r2SCAN+DMFT at 600 K with no U on the anions predicts that Sc2TiN3 [C2/m] (double counting: following, bands: r2scan, kelvin: 600, wavelength: 633) has a band gap in the paramagnetic state (DMFT optics) of 0.0 eV and a DMFT luminous transmittance of a 10 nm thick film of 76 %. r2SCAN+DMFT at 600 K with a fixed double counting gives BaOsIrB2 [I-4m2, no. 119] (double counting: fixed, kelvin: 600, wavelength: 248) a band gap in the paramagnetic state (DMFT optics) of 0.0 eV and a reflectance at a wavelength of 248 nm from dynamical mean-field theory of 31 %. r2SCAN+DMFT at 600 K with no U on the anions predicts that LiTa2N3 [P6_3/mcm, no. 193] (double counting: following, bands: r2scan, kelvin: 600, wavelength: 633) has a band gap in the paramagnetic state (DMFT optics) of 0.0 eV, a reflectance at a wavelength of 633 nm from dynamical mean-field theory of 29 %, a DMFT absorption coefficient at 633 nm of 8.7 per μm, a DMFT optical spectral weight below 0.5 eV relative to band theory of 99 %, a solar absorptivity of the planar metal surface from dynamical mean-field theory of 69 % and a DMFT luminous transmittance of a 10 nm thick film of 51 %. r2SCAN+DMFT at 600 K with a fixed double counting gives YFe3 [R-3m, no. 166] (double counting: fixed, bands: r2scan, kelvin: 600, wavelength: 5000) a band gap in the paramagnetic state (DMFT optics) of 0.0 eV, a reflectance at a wavelength of 5000 nm from dynamical mean-field theory of 84 %, a DMFT absorption coefficient at 5000 nm of 29.1 per μm, a DMFT optical spectral weight below 0.5 eV relative to band theory of 85 %, a solar-weighted absorptance of a smooth, flat surface from dynamical mean-field theory of 35 % and a DMFT luminous transmittance of a 10 nm thick metallic film of 23 %.